| crystal | space group | system | method | remark | surface energy [J/m²] |
|---|---|---|---|---|---|
| Cr3Si-type AlMo3 | - | (211) surface plane | r2SCAN | - | 3.1 |
| VW | P4/nmm | (100) surface plane | PBE | - | 3.4 |
| Ac2O2Po | I4/mmm | (001) surface plane | r2SCAN+rVV10 | - | 0.8 |
| Y3SnC | Pm-3m | (110) surface | r2SCAN+rVV10 | - | 1.5 |
| In3Pt2 | P-3m1 | (01-11) surface plane | r2SCAN+rVV10 | - | 1.1 |
| AcInSi | Imma | (001) surface plane | r2SCAN | - | 1.0 |
| CuSbY | F-43m | (110) surface plane | r2SCAN | - | 0.7 |
| Al4Zr5 | P63/mcm | (10-12) surface plane | r2SCAN | perhaps lowered by a distortion | 1.8 |
| L10 PdZn | - | (201) surface plane | r2SCAN | - | 1.6 |
| Re2Al | I4/mmm | (103) surface | PBE | - | 2.7 |
| AuBaGe3 | I4mm | (110) surface plane | r2SCAN+rVV10 | - | 0.9 |
| AlGeLiO4 | Imma | (001) surface plane, another cut | r2SCAN | may be polar | 2.2 |
| NaGa4 | I4/mmm | (101) surface | r2SCAN | - | 0.7 |
| L10 PtV | - | (100) surface plane | PBE | - | 2.6 |
| CaCu5-type Ir5Th | - | (20-21) surface plane | r2SCAN+rVV10 | - | 2.5 |
| HfLi2Sb2Zr | P-4m2 | (001) surface plane | r2SCAN+rVV10 | - | 0.4 |
| B2LaRu2 | Fddd | (111) surface plane | PBE | - | 1.5 |
| Ti2Os | I4/mmm | (105) surface | PBE | - | 2.3 |
| Au7Rb4Sn2 | R-3m | (0001) surface plane | PBE | - | 0.2 |
| Ba2Cl2O2 | C2/m | (001) surface plane | vdW-DF-cx | - | 0.1 |
| I2K4Te | P-3m1 | (0001) surface plane | r2SCAN+rVV10 | - | 0.0 |
| η-Hf3N2 | R-3m | (01-15) surface | r2SCAN | - | 1.8 |
| BiCl6Na | R-3 | (2-1-13) surface plane | vdW-DF3-opt2 | - | 0.1 |
| Be12W | I4/mmm | (301) surface plane | r2SCAN | - | 2.6 |
| Cs2Sb4SnTa3 | R-3m | (0001) surface plane | r2SCAN+rVV10 | - | 0.2 |
| H2Hf2Pd | I4/mmm | (103) surface plane | r2SCAN | - | 1.6 |
| CuBS2 | I-42d | (110) surface | r2SCAN | - | 0.4 |
| BaHMgSb | P3m1 | (01-11) surface plane | r2SCAN+rVV10 | may be polar | 0.8 |
| CsF3Sc | R-3m | (10-11) surface plane, another cut | r2SCAN+rVV10 | may be polar | 0.4 |
| rhombohedral ClOY | - | (0001) surface plane | r2SCAN+D4 | - | 0.1 |
| TiSiSe | Pnma | (102) surface | r2SCAN+rVV10 | - | 1.1 |
| L12 AlZr3 | - | (111) surface plane | PBE | - | 1.7 |